Computed values

HfTiN₂ (space group P-3m1), (10-10) surface plane, thickness t = 8.9 Å by PBEsol -> γ_surf 2.84 J/m^2
CaIrO3-type MgSiO₃, (1 1 0) surface plane, thickness t = 5.2 Å by r2SCAN+rVV10 -> γ_surf 1.34 J/m^2
VMo2CrN4 (space group P-6m2), (11-20) surface, 4.1 Å film by MACE-MPA-0 (machine-learned potential) -> γ_surf 2.07 J/m^2
Y4Ir2Pd (space group R-3m), (0001) surface, 15.6 Å film by r2SCAN -> γ_surf 0.99 J/m^2
Cs₂MnSnTe₄ (space group Fddd), (0 0 1) surface plane, thickness t = 19.0 Å by SevenNet-0 (machine-learned potential) -> γ_surf 0.06 J/m^2
Y₂ScN₃ (space group Immm), (0 1 0) surface plane, thickness t = 9.5 Å by MACE-MPA-0 (machine-learned potential) -> γ_surf 1.10 J/m^2
CdGaSbTe (space group R3m), (11-20) surface plane, thickness t = 8.8 Å by HSE06 -> γ_surf 0.33 J/m^2
Pb₃Zn₂S₂Te₃ (space group Cm), (0 1 0) surface plane, thickness t = 4.1 Å by r2SCAN -> γ_surf 0.21 J/m^2
Ni₂AuCuSn₄ (space group P-3m1), (10-10) surface plane, thickness t = 7.0 Å by PBEsol -> γ_surf 1.09 J/m^2
NbMo₂Pt (space group Ama2), (1 1 0) surface plane, thickness t = 10.2 Å by PBEsol -> γ_surf 2.84 J/m^2
Ca₂Mg₃Ir (space group P6₃/mmc), (10-10) surface plane, thickness t = 15.3 Å by mBEEF (remark: doubtful: it includes the strain energy of another functional's geometry) -> γ_surf 0.69 J/m^2
NaFeO₆I (space group P312), (11-20) surface plane, thickness t = 7.5 Å by r2SCAN+rVV10 -> γ_surf 1.14 J/m^2
AuBiAs (space group P2₁3), (0 0 1) surface plane, thickness t = 13.1 Å by PBEsol+D3(BJ) (remark: doubtful: it includes the strain energy of another functional's geometry) -> γ_surf 1.02 J/m^2
Ca₂Au₆Sb (space group P-3m1), (10-10) surface plane, thickness t = 22.0 Å by HISS (remark: doubtful: it includes the strain energy of another functional's geometry) -> γ_surf 0.83 J/m^2
CoPS (space group P2₁/c), (0 0 1) surface plane, thickness t = 13.3 Å by HSE06 (remark: doubtful: it includes the strain energy of another functional's geometry) -> γ_surf 1.14 J/m^2
Pd2In3 (space group P4/mbm), (100) surface, 10.9 Å film by r2SCAN -> γ_surf 0.88 J/m^2
CrIr₃ (space group Pm-3m), (3 1 1) surface plane, thickness t = 5.7 Å by PBEsol -> γ_surf 3.57 J/m^2
UAs (space group Pm-3m), (110) surface, 12.2 Å film by MACE-MPA-0 (machine-learned potential) -> γ_surf 0.92 J/m^2
Pd₂Cu₇ (space group P-31m), (11-20) surface plane, thickness t = 6.8 Å by HSE06 (remark: doubtful: it includes the strain energy of another functional's geometry) -> γ_surf 1.46 J/m^2
Sr₃CoC₃N₃ (space group P6₃/m), (0001) surface plane, thickness t = 8.0 Å by r2SCAN+rVV10 -> γ_surf 0.83 J/m^2
HfW3C4 (space group C2/m), (010) surface, 6.2 Å film by MACE-MPA-0 (machine-learned potential) -> γ_surf 2.27 J/m^2
PdAu₂Al₆ (space group Immm), (0 0 1) surface plane, thickness t = 6.3 Å by r2SCAN+rVV10 (remark: doubtful: it includes the strain energy of another functional's geometry) -> γ_surf 1.45 J/m^2
Sc4PS4 (space group I4/m), (110) surface, 5.8 Å film by LDA (remark: doubtful: it includes the strain energy of another functional's geometry) -> γ_surf 1.38 J/m^2
Ti₈C₂N₃ (space group C2/m), (1 1 0) surface plane, thickness t = 10.2 Å by HSE06 (remark: doubtful: it includes the strain energy of another functional's geometry) -> γ_surf 2.57 J/m^2